Calculated properties

Formula & Space group & System & Functional & Result \\
\hline
TaPtZn2 & P4mm, tetragonal & (110)-oriented surface, 4.0 Å thick & DFT-r2SCAN & mean distance to the closest neighbouring atom 2.616 Å; separation of the film's two opposite outermost atomic planes 2.662 Å; closest atom–atom distance 2.594 Å \\
SrAu2Ga & P63/mmc, hexagonal & (11-20)-oriented surface, 11.3 Å thick & DFT-r2SCAN & mean distance to the closest neighbouring atom 2.782 Å; separation of the film's two opposite outermost atomic planes 9.000 Å; closest atom–atom distance 2.611 Å \\
YScAu2Ge2 & P3m1, trigonal & (11-20)-oriented surface, 4.4 Å thick & DFT-r2SCAN & mean distance to the closest neighbouring atom 2.728 Å; separation of the film's two opposite outermost atomic planes 2.500 Å; closest atom–atom distance 2.668 Å \\
Co2SnGe & P21/c & (001) surface, 5.4 Å film & DFT-PBEsol & mean distance to the closest neighbouring atom 2.389 Å; separation of the film's two opposite outermost atomic planes 4.673 Å; closest atom–atom distance 2.318 Å \\
Zr4BTe4 & C2/m, monoclinic & (010)-oriented surface, 5.6 Å thick & DFT-PBEsol & mean distance to the closest neighbouring atom 2.521 Å; separation of the film's two opposite outermost atomic planes 4.522 Å; closest atom–atom distance 1.715 Å \\
BaAu3Bi3 & P63/m, hexagonal & (0001)-oriented surface, 9.6 Å thick & DFT-PBEsol & mean distance to the closest neighbouring atom 2.867 Å; separation of the film's two opposite outermost atomic planes 7.446 Å; closest atom–atom distance 2.766 Å \\
Ca4GeS5 & I4, tetragonal & (100)-oriented surface, 17.7 Å thick & DFT-r2SCAN & mean distance to the closest neighbouring atom 2.660 Å; separation of the film's two opposite outermost atomic planes 17.13 Å; closest atom–atom distance 2.337 Å \\
SrMgBiI & R-3m, rhombohedral & 2D slab, 1-layer-thick film & HSE06+D3 & mean distance to the closest neighbouring atom 3.103 Å; z_max − z_min of the atomic positions 11.56 Å; a 4.779 Å \\
ZrRhAu & I4mm, tetragonal & (100)-oriented surface, 8.5 Å thick & DFT-r2SCAN & mean distance to the closest neighbouring atom 2.691 Å; separation of the film's two opposite outermost atomic planes 6.921 Å; closest atom–atom distance 2.559 Å \\
K2CdSnS4 & I-42m, tetragonal & (001)-oriented surface, 6.7 Å thick & DFT-HSE06 & mean distance to the closest neighbouring atom 2.546 Å; separation of the film's two opposite outermost atomic planes 7.396 Å; closest atom–atom distance 2.311 Å \\
cesium hexachlorocerate(IV) & P-3m1, trigonal & (0001)-oriented surface, 12.0 Å thick & DFT-HSE06 & mean distance to the closest neighbouring atom 2.853 Å; separation of the film's two opposite outermost atomic planes 9.157 Å; closest atom–atom distance 2.595 Å \\
HfPdAs & P-62m, hexagonal & (10-10)-oriented surface, 23.0 Å thick & DFT-r2SCAN & mean distance to the closest neighbouring atom 2.582 Å; separation of the film's two opposite outermost atomic planes 21.68 Å; closest atom–atom distance 2.458 Å \\